DFT results

Formula & Symmetry & Case & Theory & Energy in RPBE above the lower structure in its try's report [meV per atom] \\
\hline
wadsleyite (dimagnesium silicate) & Imma, #74 & compare: structure & RPBE against the same structure relaxed again & 69 \\